Compound  System  Functional  Remark  Zn 2p binding energy relative to the average for zinc in the defect-free film [eV]
amorphous InGaZnO₄ (a-InGaZnO₄)  Zn atom (neighbours O at 1.90, 1.91 and 2.03 Å; H at 1.80 Å; nearest metal Ga at 3.07 Å; 1.8 Å from the defect) at an O vacancy holding one H (charge +1; as H on metal; the missing O was bonded to 1 In, 1 Ga and 1 Zn; nearest metals Zn at 1.9 Å, Ga at 2.0 Å, In at 2.2 Å, Ga at 2.6 Å and Ga at 2.9 Å)  HSE06 ΔSCF on r2SCAN geometries  not checked against measurements; a learned potential made the glass; without the cell's charged background, about 0.2 eV higher per unit of positive charge  0.22